{"formula": "RuTlTeO6", "sg": "No. 149", "case": "neutral interstitial Li atom, 27-atom supercell, elemental reference states", "xc": "DFT-PBEsol", "defect formation energy [eV]": -2.75}
{"formula": "BaAu3Si", "sg": "No. 107", "case": "neutral interstitial C atom, 25-atom supercell, elemental reference states", "xc": "DFT-r2SCAN", "defect formation energy [eV]": 4.39}
{"formula": "MoVS2Se2", "sg": "P-6m2", "case": "neutral Se-on-S antisite, 24-atom cell, from the pure elements", "xc": "DFT-r2SCAN", "remark": "doubtful: it includes the strain energy of another functional's geometry", "defect formation energy [eV]": 0.30}
{"formula": "CaMg8Y3", "sg": "No. 156", "case": "neutral interstitial C atom, 36-atom supercell, elemental reference states", "xc": "DFT-PBEsol", "defect formation energy [eV]": 0.67}
{"formula": "ScPd2AgGa2", "sg": "No. 164", "case": "neutral missing Pd atom, 36-atom supercell, elemental reference states", "xc": "DFT-PBEsol", "defect formation energy [eV]": 1.74}
{"formula": "LaScPd6", "sg": "No. 123", "case": "neutral missing La atom, 32-atom supercell, elemental reference states", "xc": "DFT-r2SCAN", "defect formation energy [eV]": 4.78}
{"formula": "MgAg2AsS4", "sg": "I-4", "case": "neutral Mg vacancy, 32-atom cell, from the pure elements", "xc": "DFT-r2SCAN", "defect formation energy [eV]": 2.53}
{"formula": "BaLaPt8B2", "sg": "No. 191", "case": "neutral missing Pt atom (6-fold site), 36-atom supercell, elemental reference states", "xc": "DFT-r2SCAN", "defect formation energy [eV]": 0.50}